Calculated properties

At the r²SCAN level, vacancy-assisted vanadium migration in TiSi (Pnma, #62) (on Ti's site, paired with a vacancy of Ti, axes b < c < a) (remark: not checked against measurements; activation energies built on it missed their lab check) shows a migration energy along [010] of 3.33 eV, an upper bound on the barrier to 3D long-range migration, Em of 3.62 eV and a highest transition-state energy among the impurity hops, referenced to the ground-state impurity–vacancy complex of 3.33 eV.

At the BEEF-vdW on rev-vdW-DF2 geometries level, an ordered monolayer of the phosphonic acid C12H27O3P (R-PO(OH)2 → RPO3H* + ½ H2, R = dodecyl) on adsorbate-free Nb(110) surface (remark: not checked against measurements; a small difference, which magnifies errors) shows an energy change per molecule added on taking the packing density from 3.72 to 4.34 per nm² (negative if energy is released) of -3.2 eV and an energy change per molecule added on taking the packing density from 4.34 to 5.21 per nm² (negative if energy is released) of -1.9 eV.

According to DD-PBE0 on HSE06 geometries, Cr(Sn) in tetragonal rutile SnO2 (charge -1, spin 3/2, about D2h symmetry, nucleus: O with 3 Sn at 2.06 Å, 3.81 Å from the atom with the most spin, mean of 4 alike) has an isotropic part of the ¹⁷O hyperfine tensor of -1.03 MHz, an anisotropic ¹⁷O hyperfine coupling constant b (A∥ = a + 2b) of -0.21 MHz, an oxygen-17 quadrupole coupling constant (QCC) of 6.48 MHz and an atomic spin population (Voronoi partitioning) of 0.002 electrons.

At the GGA-PBEsol level, Pt(i) in zinc-blende GaAs (in the lowest form on its migration path) (remark: the same calculation in r2SCAN missed its lab check) shows a minimum principal component of the elastic dipole tensor for q = 0 (positive = expansive) of 7.2 eV, a P2 (q = 0), elastic dipole tensor eigenvalue with P1 ≤ P2 ≤ P3 (positive for expansion) of 7.2 eV and a highest principal component of the elastic dipole tensor, P_max (charge state 0, positive for expansion of the host) of 7.5 eV.

According to r²SCAN, the Mn-O pair (Mn on Al's site and O off-centre on a vacant Ni site) in NiAl (Pm-3m) (CsCl type structure, 108-site supercell) has a Mn–O interatomic distance (most energetically favourable geometry identified) of 2.11 Å.

At the PBEsol ΔSCF on r²SCAN geometries level, the (B(Be) + Li(Be)) complex in wurtzite BeO (P63mc, #186) (charge 0, atom: Li with 4 O at 1.80 to 1.86 Å, part of the defect) (remark: such values missed their lab check, which had only other elements) shows a Li 1s core-level binding energy shift relative to substitutional Li on the Be site in charge state -1 of 0.78 eV.

According to PBE0-D3(BJ)/SMD//B3LYP-D4, aqueous-phase scission of the indium–oxygen bond in In(OH)2(H2O)-OIn(OH)2(H2O) (a molecular model for In2O3) by HF (3 further explicit waters, etchant at 1 mol/L, a path on which the metal first binds the new group) (remark: this method missed its lab check; the change with temperature is unreliable; the metal has fewer neighbors than in many solids, so may react far more easily than its film; the metal may hold too few waters; ωB97M-V's barriers on metals are below measured ones; forms with a further bridge, which can be much lower, were left out) has a log10 of the Eyring rate constant per bond (s⁻¹) at 80 °C and 1 M etchant of 7.1.

At the binary-encounter-Bethe (BEB) theory on G0W0 levels//ωB97X-D3(BJ) level, gaseous Sn(NH2) (name: amidotin) (remark: not checked against measurements) shows a Maxwellian electron-impact ionization rate coefficient at Te = 2 eV of 1.3e-15 m³/s, a Maxwellian electron-impact ionization rate coefficient at Te = 3 eV of 5.9e-15 m³/s, a Maxwellian electron-impact ionization rate coefficient at Te = 5 eV of 2.4e-14 m³/s and a Maxwellian electron-impact ionization rate coefficient at Te = 10 eV of 8.2e-14 m³/s.

According to harmonic transition-state theory on RPBE//rev-vdW-DF2, Ru(CH2CHCHCH2)(CO)3(ads) → Ru(CH2CHCHCH)(CO)3(ads) + H(ads) on Ru(0001) at an O precoverage of 10.1 nm⁻² (1.59 nm² cell) (remark: may be too fast, as any rise to the separated fragments isn't counted) has a log10 of the reactive sticking probability at 300 °C, assuming no blocking by the layer of -29.4.

At the PBEsol on r²SCAN geometries level, amorphous Ru50Ti50 with one Ru atom replaced by Pt (mean over sites) (remark: not checked against measurements; a learned potential made the glass; sites were chosen for an easy hop of the host's atom) shows a vacancy binding energy, Eb, with a neighbouring Ru vacancy (positive if attractive) of 0.17 eV and an Em into a neighbouring V_Ru of 0.57 eV.

According to ωB97X-D3(BJ), gaseous V(OH)(OEt)3⁻ (triplet, anion of: triethoxo(hydroxo)vanadium) has a shortest V–O bond length (central atom to ligand) of 1.888 Å, a longest center-to-ligand V–O distance of 1.896 Å, a smallest angle between two V–O bonds at the same V atom of 105 deg and a largest oxygen–vanadium–oxygen bond angle of 117 deg.

At the DD-PBE0 on HSE06 geometries level, Nb on Zr's site next to a vacancy of O in monoclinic ZrO2 (P21/c) (charge +2, spin 1/2, on the O site with 3 Zr at a mean 2.09 Å, about C1 symmetry, nucleus: O with 1 Nb at 2.12 Å and 3 Zr at 2.16 to 2.30 Å, 2.12 Å from the atom with the most spin) shows an isotropic part of the ¹⁷O hyperfine tensor of -10.1 MHz, an anisotropic ¹⁷O hyperfine coupling constant b (A∥ = a + 2b) of -4.24 MHz, an oxygen-17 quadrupole coupling constant (QCC) of -0.59 MHz and an atomic spin population (Voronoi partitioning) of 0.028 electrons.

At the r²SCAN with half a core hole level, an O atom (neighbours Ga at 1.82 Å (which has 4 O), Ga at 1.83 Å (4 O), Zn at 1.97 Å (4 O)) in amorphous In-Ga-Zn oxide (In:Ga:Zn = 1:3:2) (defect-free, quenched sample 5, 1 eV broadening, energy scale calibrated to ZnO's measured peak) (remark: such values missed their lab check; a learned potential made the glass) shows an oxygen K-edge XAS onset (0.25 Mb cross-section threshold) of 533.17 eV, a centre of gravity of the oxygen K-edge X-ray absorption spectrum over 528–548 eV of 539.27 eV, an O K-edge XAS peak position (1st of 2 peaks) of 537.0 eV and a photon energy of O K-edge absorption peak 2 of 2 of 546.2 eV.

According to r²SCAN, an O atom (bonded to 2 In and 2 Zn; 3.68 Å from the defect) at interstitial H (charge +1; as a hydroxyl; nearest metals Zn at 2.3 Å, In at 2.6 Å, In at 2.6 Å, In at 2.6 Å and In at 3.0 Å) in a-InGaZnO (In:Ga:Zn = 3:1:1) (remark: not checked against measurements; a learned potential made the glass; the structure isn't a minimum in HSE06; includes a lasting rearrangement of the glass; without the cell's charged background, about 0.2 eV higher per unit of positive charge; with the core hole its sign may differ) has an initial-state O 1s binding energy relative to the average for oxygen in the defect-free film of 0.35 eV and an initial-state contribution to the O 1s binding energy shift, referenced to the same atom with no defect present of 0.00 eV.

According to HSE06 on r²SCAN geometries, a Ga atom (bonded to 4 O; 3.77 Å from the defect) at an O vacancy with one H 2.5 Å away (charge -1; as H on metal; the missing O was bonded to 3 Ga; the metals nearest to the vacant site are Ga at 1.1 Å, Ga at 1.6 Å, Ga at 2.5 Å, Ga at 3.1 Å and Ga at 3.4 Å) in amorphous Ga2O3 (remark: such values missed their lab check; a learned potential made the glass; metals trap two of the electrons) has a ⁷¹Ga quadrupole coupling constant (C_Q) of -17.5 MHz.

At the RPBE//rev-vdW-DF2 level, the Langmuir–Hinshelwood step Si2H6* + I* → SiH3SiH2* + HI* on the (110) surface of Mo precovered with 5.3 I per nm² (1.12 nm² cell) (remark: not checked against measurements; an adsorbed state may be short-lived; only a state on top of the layer, and a chemisorbed one may have been missed; it may split as it lands; the layer rearranges into a higher form than its reference, and a lower one may exist; an adsorbate has partly split) shows a ΔrE for separately adsorbed species of 0.67 eV.

According to r²SCAN+rVV10, the reaction GeCl4(g) → GeCl3* + Cl* (dissociative adsorption; GeCl3 goes to the Sn atom and Cl to the Ge atom) at neighbouring atoms of two dimers in one row (bare Ge and bare Sn) on otherwise H-covered Ge(001)-2×1 (2.56 nm² cell) has a d(Ge–Sn) at the TS (bond formed) of 3.53 Å, a d(Cl–Ge) at the TS (bond formed) of 2.62 Å, a d(Ge–Cl) at the TS (bond cleaved) of 2.24 Å and a lower bound on the imaginary frequency of the transition state of 103 cm-1.

According to HSE06, Co(Ti) in rutile TiO2 (charge -1, spin 2, about D2h symmetry, nucleus: Ti with 6 O at 1.90 to 1.99 Å, 2.93 Å from the atom with the most spin, mean of 2 alike) (remark: not checked against measurements; the ground state is unsure; the sign means little, as η is near 1) has an e²qQ/h of ⁴⁷Ti of 17.6 MHz and a ηQ of 0.92.

According to r²SCAN, a Ga atom (bonded to 5 O; 3.98 Å from the defect) at an O vacancy (charge +2; the missing O was bonded to 1 In and 2 Ga; nearest metals Ga at 1.8 Å, In at 1.9 Å, Ga at 2.9 Å, Ga at 3.2 Å and In at 3.7 Å) in amorphous In-Ga oxide (In:Ga = 1:1) (remark: not checked against measurements; a learned potential made the glass; without the cell's charged background, about 0.2 eV higher per unit of positive charge; with the core hole its sign may differ) has an initial-state Ga 1s binding energy relative to the average for gallium in the defect-free film of 0.05 eV and an initial-state contribution to the Ga 1s binding energy shift, referenced to the same atom with no defect present of -0.09 eV.

According to GGA-PBEsol, randomly placed Ag atoms on Ru sites in RuAl (Pm-3m) (2.8 per 100 lattice sites, or 6% of the Ru sites) has a d_min(Ag–Ag) of 2.97 Å, a shortest Ag–Ru distance of 2.89 Å, a shortest Ag–Al distance of 2.60 Å, a d_min(Ru–Ru) of 2.91 Å, a shortest Ru–Al distance of 2.49 Å and a d_min(Al–Al) of 2.79 Å.

At the r²SCAN on HSE06 geometries level, the (Be(Al) + Zn(Al)) complex in wurtzite AlN (P63mc, #186) (charge +1, spin 3/2, about Cs symmetry, nucleus: Be with 3 N at 1.69 to 1.77 Å, part of the defect, 2.56 Å from the atom with the most spin) (remark: a lower, rearranged state exists; a state with opposed spins is lower; the ground state is unsure) shows an isotropic ⁹Be HFCC a_iso of 1.64 MHz, a dipolar hyperfine coupling constant T of ⁹Be (A∥ = a_iso + 2T) of 0.32 MHz, a CQ(⁹Be) of 1.94 MHz and an atomic spin population (Voronoi partitioning) of 0.009 electrons.

At the GGA-PBEsol level, GaN:Be,Si (12.5 and 12.5 cat%, respectively), layered hexagonal structure with the layers fixed flat (stress-free, one quasi-random Ga36Be6Si6N48 cell) (remark: not checked against measurements) shows a unit-cell parameter a of 3.220 Å and a c-axis lattice constant of 4.682 Å.

At the r²SCAN on HSE06 geometries level, P on Si's site next to Ti on Si's site in beta-Si3N4 (P63/m) (charge 0, spin 1/2, about C1 symmetry, nucleus: Si with 4 N at 1.67 to 1.76 Å, 2.95 Å from the atom with the most spin) (remark: the isotropic part lacks core polarization) shows a ²⁹Si Fermi contact term of -23.8 MHz and an axial component b of the ²⁹Si hyperfine tensor (A∥ = a + 2b) of -0.82 MHz.

At the HSE06 level, a regular Ge-Ge bond with added H and OH near the interface of GeO2 on Ge(001) (1.1 Å into the Ge from interface 1) (remark: one site in one model; a lower structure may be missing; not checked against measurements) shows a passivation reaction energy (exothermic negative), exchanging atoms with H2 and O2 gas molecules, Fermi level at mid-gap of germanium of -2.10 eV and a passivation reaction energy (negative if exothermic) from H2O (Fermi level at mid-gap of Ge) of 0.51 eV.